Simulation summary

a learned potential, at 300 K with vibrations, on a structure that the potential relaxed and DFT didn't gives NiBi (nickel bismuthide) in P6₃/mmc a finite-temperature volume V at 300 K (MLIP, vibrations included) of 19.25 A^3/atom.